crystal  symmetry  system  functional  work function φ [eV]  observed
ZrMoN₂  P6̄m2, no. 187  (112̄0)-oriented surface, 4.4 Å thick film  PBEsol  3.67  -
sudburyite (palladium antimonide)  -  (112̄0)-oriented surface, 8.1 Å thick film  LDA  4.97  -
TaGaAs  C2, no. 5  (001)-oriented surface, 11.3 Å thick film  PBEsol  4.18  -
hcp Ru  P63/mmc  (10-10) surface, 9.3 Å film  PBE  4.74  work function = 4.6 eV (single crystal, (10-10) face, recommended from several methods)